{"compound": "2H-aluminum nitride", "system": "Be–Ti defect pair (Be_{Al}–Ti_{Al}), charge 0, atom: N with 1 Ti at 1.88 Å, 2 Al at 1.89 Å and 1 Be at 1.93 Å, 1.9 Å from the defect", "method": "r²SCAN ΔSCF", "remark": "such values missed their lab check", "N 1s core-level shift (CLS) referenced to the ideal bulk crystal [eV]": -0.18, "initial-state term of ΔEB(N 1s) (defective minus perfect crystal) [eV]": 0.23, "final-state term of the N 1s CLS (referenced to the defect-free bulk) [eV]": -0.41}
{"compound": "a-InZnO (In:Zn = 2:1)", "system": "In atom (bonded to 5 O; to 6 O without the defect; 2.74 Å from the defect) at an O vacancy holding one H (charge +1; as H on metal; the missing O was bonded to 4 In and 1 Zn; nearest metals Zn at 2.1 Å, In at 2.3 Å, In at 2.3 Å, In at 2.5 Å and In at 2.7 Å)", "method": "DFT (r2SCAN)", "remark": "not checked against measurements; a learned potential made the glass; without the cell's charged background, about 0.2 eV higher per unit of positive charge; with the core hole its sign may differ", "In 1s XPS binding energy shift (initial-state approximation) referenced to the mean of all In sites in the defect-free film [eV]": 0.16, "initial-state ΔBE(In 1s) vs. the same atom without the defect [eV]": 0.23}
{"compound": "amorphous InGaZnO4", "system": "In atom (neighbours O at 2.09, 2.17, 2.25, 2.26 and 2.50 Å; nearest metal Zn at 3.22 Å; 2.15 Å from the defect) with the most spin in its sphere at an O vacancy with one H 4.1 Å away (charge 0; as H on metal; the missing O was bonded to 2 In, 1 Ga and 1 Zn; the metals nearest to the vacant site are In at 1.9 Å, In at 2.1 Å, Zn at 2.2 Å, Ga at 3.3 Å and Ga at 3.4 Å)", "method": "LAK on r²SCAN geometries", "remark": "a learned potential made the glass; it may ionize in a larger cell; this form is never the stable one in HSE06", "s-orbital spin population in the atom's PAW sphere [electrons]": 0.125, "p-projected spin density integrated over the atomic PAW sphere [electrons]": 0.083, "l = 2 spin population in the atom's PAW augmentation sphere [electrons]": 0.002}
{"compound": "the reaction Si3H8* → SiH3SiH2SiH2* + H* on Si-terminated IrSi(011) (axes b < a < c) precovered with 5.1 F per nm²", "system": "1.57 nm² cell", "method": "rev-vdW-DF2", "remark": "this method missed its lab check on clean surfaces' barriers; any barrier to entering the layer is left out", "transition-state energy referenced to the vapor-phase reactant [eV]": -0.75}
{"compound": "adsorbed layer of C2H5 on Al-terminated NiAl(100)", "system": "1.0 nm² cell", "method": "rev-vdW-DF2", "remark": "not checked against measurements", "integral formation energy per adsorbate at 8.0 nm⁻², CH4(g)/H2(g) references [eV]": 0.92, "integral formation energy per adsorbate at 9.0 nm⁻², CH4(g)/H2(g) references [eV]": 1.07}
{"compound": "*CH3CH2OH → *CH3CHOH + *H on Ru(0001) predosed with oxygen to 9.8 atoms nm⁻²", "system": "1.02 nm² cell", "method": "harmonic transition-state theory on r²SCAN+rVV10//rev-vdW-DF2", "remark": "the same calculation in rev-vdW-DF2 missed its lab check on clean surfaces' barriers; the barrier may be too high, as the path starts above the reactants' lowest state; any barrier to entering the layer is left out", "log10 of the reactive sticking coefficient at 300 °C, neglecting site blocking by the layer": -1.8}
{"compound": "a-GaZnO (Ga:Zn = 2:1)", "system": "Ga atom (bonded to 4 O; 2.23 Å from the defect) at interstitial H (charge -1; as a hydroxyl; nearest metals Ga at 2.2 Å, Ga at 2.2 Å, Zn at 2.4 Å, Ga at 2.9 Å and Ga at 3.1 Å)", "method": "LAK on r²SCAN geometries", "remark": "such values missed their lab check; a learned potential made the glass; metals trap two of the electrons", "⁷¹Ga NMR quadrupolar coupling parameter C_Q [MHz]": 15.5}
{"compound": "outward migration of carbon at the aluminum-terminated θ-CuAl2(001) surface", "system": "1.4 C atoms/nm², from its most stable site 2.15 to 5 Å deep to that up to 2.15 Å deep", "method": "rev-vdW-DF2", "remark": "not checked against measurements", "overall activation energy (no ZPE) [eV]": 0.55, "zero-point energy correction to the barrier [eV]": -0.03, "attempt frequency ν0 (T = 300 °C) [s⁻¹]": 7.2e+12}
{"compound": "ferroelectric orthorhombic hafnium oxide", "system": "Ta at the Hf position (Ta_{Hf}), charge 0, spin 1/2, about C1 symmetry", "method": "hybrid DFT (HSE06)", "remark": "the electron may be partly the host's own", "total net spin on hafnium atoms [electrons]": 0.06, "total net spin on oxygen atoms [electrons]": 0.23, "total net spin on tantalum atoms [electrons]": 0.71}
{"compound": "bare anatase TiO2 (001) slab", "system": "etch step *Ti + *OH + HBr(g) → *Ti-Br + H2O(g) (HBr turning OH into H2O; once the site has reacted with 1 HBr), 1.28 nm² cell", "method": "r²SCAN+rVV10", "remark": "not checked against measurements; a barrierless path may exist; a higher saddle may lie on the way; no saddle was found; the surface is metastable, as it has a lower form", "activation barrier from the start of the path [eV]": 1.10}
{"compound": "α-quartz SiO2(10-10) with 7.6 vicinal silanols per nm²", "system": "etch step (*O)3Si(OH) + HF(g) + NH3(g) → (*O)2SiF(OH) + *OH + NH3(g) (HF breaking the Si-O back bond, with NH3 as the proton's relay), 1.31 nm² cell", "method": "transition-state theory on rev-vdW-DF2//r²SCAN+rVV10", "remark": "r2SCAN+rVV10 missed its lab check on barriers; a higher saddle may lie on the way; a proton is already shared or passed in the adsorbed state; the products lie above the transition state", "log10 of the elementary-step rate constant in s⁻¹ from the adsorbed state at T = 25 °C": -17.8, "log10 of the elementary-step rate constant in s⁻¹ from the adsorbed state at T = 250 °C": -4.6, "log10 of the elementary-step rate constant in s⁻¹ from the adsorbed state at T = 600 °C": 2.6}
{"compound": "bare Al(111)", "system": "ordered monolayer of the carboxylic acid C7HF5O2 (R-COOH → RCOO* + ½ H2, R = pentafluorophenyl), 3.63 molecules per nm², 2 per cell", "method": "r²SCAN+rVV10 on rev-vdW-DF2 geometries", "remark": "not checked against measurements", "bare-surface work function Φ0 [eV]": 4.16}
{"compound": "initially bare W(110), after adsorbing 4.7 I per nm²", "system": "reaction HI(g) → I(surface) + 1/2 H2(g), 0.85 nm² cell", "method": "r²SCAN+rVV10", "remark": "this method missed its lab check", "mean differential reaction energy over the range from zero to this coverage [eV]": -2.67}
{"compound": "a-InGaO (In:Ga = 1:5)", "system": "O atom (bonded to 1 In and 2 Ga; 3.21 Å from the defect) at an O vacancy (charge +2; the missing O was bonded to 1 In and 2 Ga; nearest metals Ga at 1.7 Å, Ga at 2.3 Å, In at 2.5 Å, Ga at 3.0 Å and Ga at 3.2 Å)", "method": "DFT (r2SCAN)", "remark": "not checked against measurements; a learned potential made the glass; without the cell's charged background, about 0.2 eV higher per unit of positive charge; with the core hole its sign may differ", "O 1s XPS binding energy shift (initial-state approximation) referenced to the mean of all O sites in the defect-free film [eV]": -0.04, "initial-state ΔBE(O 1s) vs. the same atom without the defect [eV]": -0.11}
{"compound": "hydroxylated beta-Ga2O3 (010) surface with 5.8 terminal and 5.8 bridging OH groups per square nanometre", "system": "reaction O-H* + GaI3 → O-GaI2* + HI (first ligand exchange), 1.37 nm² cell", "method": "r²SCAN+rVV10", "transition-state Bader charge of the reacting H atom [e]": 0.15, "transition-state Bader charge of the reacting Ga atom [e]": 1.60, "transition-state Bader charge of the reacting I atom [e]": -0.13}
{"compound": "atomic Cl adsorbed on Ni-terminated δ-Ni2Si(100) (axes b < a < c) precovered with 9.6 O per nm²", "system": "1.05 nm² cell", "method": "rev-vdW-DF2", "remark": "the surface itself rearranges; the layer rearranges into a lower form than its reference; may include a further rebuilding of the surface", "shortest Cl-Ni distance (adsorbate Cl, surface Ni) [Å]": 2.15}